We ran TASK on the C vacancy near the interface of a SiO2 layer on 4H-SiC(1-100) (0.2 Å into the 4H-SiC from interface 1, at a site bonded to 1 O + 3 Si) (remark: one site in one model; the defect moves or rebonds away from this site; its rebonding leaves an atom further out short of a bond; not converged with the cell's size; the same calculation in HSE06 missed its lab check) and found that its effective U for charge state -1 is -0.28 eV.